We ran HSE06 + spin-orbit coupling on mercury thioindate thiospinel and found that its n_i at 900 K is 1.1e+16 per cm³.